First-principles data

Task: estimate the DFT (r2SCAN) result for a Sn dopant on a Fe site in FeCo2Ga (space group Fm-3m) (1 out of 8).
Answer: density of states within about 0.4 eV of the Fermi level 0.478 states/eV per atom, spin polarisation near the Fermi level -17.82 %, net spin moment of the cell 37.3 μB and largest spin moment on one atom 2.997 μB

Task: estimate the PET-OMat-S (machine-learned potential) result for Co4ZnGa3 (space group R-3m).
Answer: bulk modulus 172 GPa

Q: What does rev-vdW-DF2 give for the InAl2As3 (100) surface (space group Pmn21) (thickness t = 8.2 Å)?
A: The ionization energy is 5.2 eV.

Q: What does hybrid DFT (HSE06) give for a Ti dopant on an Al site in Co2AlSi2 (space group P-3m1) (1 out of 6)?
A: The substitution energy is 0.0 eV.

Q: What does DFT (PBEsol) give for a Ni dopant on a Zn site (site 3 of 3) in MgLa2Zn4Si3 (space group P-4m2) (25% Ni-doped)?
A: The density of states within about 0.4 eV of the Fermi level is 0.371 states/eV per atom.

Task: estimate the DFT (LDA) result for OsHBrCl5 (space group Cm) (remark: doubtful).
Answer: energy of mixing from OsHBr6 and OsHCl6 in the C2/m structure 11.49 meV/atom

Task: estimate the DFT (r2SCAN) result for the (010) surface of Ba3Ag2Sn2 (space group C2/m) (12.4 Å film).
Answer: surface energy 0.6 J/m2

Task: estimate the DFT (PBEsol) result for the Rh3BSn (100) surface (space group I4/mcm) (thickness t = 5.7 Å).
Answer: work function 4.4 eV

Task: estimate the hybrid DFT (HSE06) result for La3YLu4O12 (space group Pm).
Answer: calculated band gap 6.4 eV

Task: estimate the BEEF-vdW result for Zr2Pd2Ag2InAl (space group P-4m2).
Answer: density of states within about 0.4 eV of the Fermi level 0.431 states/eV per atom

Task: estimate the DFT (PBEsol) result for a (100) surface slab of MgAgCu2 (t_film ≈ 10 Å, surface ∥ parent {110}_tet, Au replacing the outermost Ag).
Answer: mean distance to the nearest neighbour 2.634 Å, height between the outermost atoms 8.028 Å and distance from a replaced site to the nearest atom of the rest of the film 2.654 Å

Task: estimate the hybrid DFT (HSE06) result for a La dopant on a Nb site in beta-Nb2C (1 out of 18).
Answer: substitution energy 4.0 eV

Q: What does PBE0 give for HfMoZr6O16 (space group I222)?
A: The largest spin moment on one atom is 1.671 μB.

Q: What does hybrid DFT (HSE06) give for a neutral Y vacancy (next to 4 Ni and 4 Ru) in Y4RuNi3 (space group P4/mmm) (32-atom cell)?
A: The density of states within about 0.4 eV of the Fermi level is 0.492 states/eV per atom.

Q: What does r2SCAN+rVV10 give for the neutral Pd vacancy in Ti2Pd2Ni2InAl (space group P-4m2) (32-site supercell, all Δμ = 0 relative to the elemental phases)?
A: The formation energy is 1.5 eV.

Task: estimate the BEEF-vdW result for the neutral Co vacancy in Hf2V3Co (space group R-3m) (24-site supercell, all Δμ = 0 relative to the elemental phases) (remark: doubtful: it includes the strain energy of another functional's geometry).
Answer: formation energy 3.6 eV

Task: estimate the PET-OMat-S (machine-learned potential) result for PtPdCu2 (space group Fm-3m) (remark: without LO-TO splitting).
Answer: highest zone-center phonon frequency 206 cm-1

Q: What does DFT (r2SCAN) give for Ta10Nb (space group C2/m)?
A: The shortest distance between two atoms is 2.849 Å.

Q: What does MS-PBEl give for Mg4SnSb (space group P4/mmm) (remark: doubtful)?
A: The density of states within about 0.4 eV of the Fermi level is 0.374 states/eV per atom.

Task: estimate the DFT (r2SCAN) result for a S dopant on a N site in Ta2CN (space group Cmc21) (1 out of 8).
Answer: substitution energy 1.2 eV

Task: estimate the hybrid DFT (HSE06) result for a Cl dopant on a S site (next to 1 Li) in Li2ThTl2S4 (space group C2/m) (1 out of 16) (remark: doubtful: it includes the strain energy of another functional's geometry).
Answer: substitution energy 0.7 eV

Q: What does r2SCAN+D3(BJ) give for InSb5Se4Te5 (space group Cm)?
A: The volume is 30 Å³/atom.

Q: What does DFT (PBEsol) give for the Sc4Zr5 (110) surface (space group I4/mmm) (thickness t = 20.2 Å)?
A: The work function is 3.3 eV.

Q: What does DFT (r2SCAN) give for the Ga5N2P2Sb (11-20) surface (space group R3m) (thickness t = 7.3 Å)?
A: The electron affinity is 4.3 eV.

Q: What does PET-MAD-S 1.6 (machine-learned potential) give for the (11-20) surface of Sc4C2SbTe (space group P-6m2) (3.4 Å film)?
A: The surface energy is 0.9 J/m2.

Task: estimate the DFT (r2SCAN) result for the BaSbAs (010) surface (space group P21/m) (thickness t = 4.3 Å).
Answer: calculated band gap 0.0 eV

Task: estimate the DFT (r2SCAN) result for the Hf2Zn (100) surface (space group I4/mmm) (thickness t = 11.2 Å).
Answer: work function 3.6 eV

Q: What does DFT (PBEsol) give for Zr3Co2Au (space group P4/mmm)?
A: The density of states within about 0.4 eV of the Fermi level is 1.096 states/eV per atom.

Q: What does vdW-DF2 give for SrMnZrN3 (space group P21/m)?
A: The density of states within about 0.4 eV of the Fermi level is 0.351 states/eV per atom, the spin polarisation near the Fermi level is -18.96 % and the largest spin moment on one atom is 1.328 μB.

Q: What does PBEsol+DMFT give for BaYCo2O5 (space group P4/mmm)?
A: The largest lasting moment of a d shell in the paramagnet is 2.923 μB and the largest instantaneous moment of a d shell is 3.009 μB.

Task: estimate the DFT (PBEsol) result for LaTaN2O (space group Pbcm).
Answer: lowest optical phonon at the zone centre (negative if imaginary) 31.38 cm⁻¹

Q: What does DFT (PBEsol) give for the (11-20) surface of KCuSe (space group P63/mmc) (8.2 Å film)?
A: The surface energy is 0.4 J/m2.